Computed values

We ran DFT-r2SCAN on LiCaGa$_4$ (space group P-6m2) and found that its average volume of lithium atoms by Bader partitioning is 3.8 Å3, its average volume of calcium atoms by Bader partitioning is 14.0 Å3 and its average volume of gallium atoms by Bader partitioning is 24.1 Å3.